{"formula": "monoclinic hafnium dioxide", "sg": "P21/c, #14", "case": "complex of titanium on the hafnium site and nitrogen on the oxygen site, charge 0, spin 1/2, on the O site with 3 Hf at a mean 2.08 Å, about C1 symmetry, nucleus: Ti with 6 O at 1.87 to 2.29 Å and 1 N at 1.95 Å, part of the defect, 1.95 Å from the atom with the most spin", "xc": "HSE06", "remark": "transition-metal guests' couplings missed their lab check; this charge is never the stable one", "⁴⁷Ti principal hyperfine coupling constant (smallest in magnitude) [MHz]": 3.58, "intermediate-magnitude principal value of the ⁴⁷Ti hyperfine tensor [MHz]": 4.43, "principal titanium-47 hyperfine parameter of greatest magnitude [MHz]": 5.06, "core-polarization (CP) term of the ⁴⁷Ti contact hyperfine interaction [MHz]": -2.04}
{"formula": "rock-salt magnesia", "case": "complex of titanium on the magnesium site and fluorine on the oxygen site, charge 0, spin 3/2, about Cs symmetry, nucleus: Ti with 5 O at 2.22 to 2.23 Å and 1 F at 2.28 Å, part of the defect and with the most spin", "xc": "HSE06", "remark": "transition-metal guests' couplings missed their lab check; much of the isotropic part may be the PAW potential's error; the orbital term is left out, and may be large", "⁴⁷Ti principal hyperfine coupling constant (smallest in magnitude) [MHz]": 14.7, "intermediate-magnitude principal value of the ⁴⁷Ti hyperfine tensor [MHz]": 17.7, "principal titanium-47 hyperfine parameter of greatest magnitude [MHz]": 19.1, "core-polarization (CP) term of the ⁴⁷Ti contact hyperfine interaction [MHz]": 38.4}
{"formula": "hafnium zirconate (HfZrO4)", "sg": "Pc, #7", "case": "complex of titanium on the hafnium site and lanthanum on the zirconium site, polar orthorhombic phase, Hf and Zr in alternate (001) planes, charge -2, spin 1/2, about C1 symmetry, nucleus: Ti with 7 O at 1.92 to 2.48 Å, part of the defect and with the most spin", "xc": "HSE06", "remark": "transition-metal guests' couplings missed their lab check; much of the isotropic part may be the PAW potential's error; the orbital term is left out, and may be large", "⁴⁷Ti principal hyperfine coupling constant (smallest in magnitude) [MHz]": 18.8, "intermediate-magnitude principal value of the ⁴⁷Ti hyperfine tensor [MHz]": 41.9, "principal titanium-47 hyperfine parameter of greatest magnitude [MHz]": 80.1, "core-polarization (CP) term of the ⁴⁷Ti contact hyperfine interaction [MHz]": 61.0}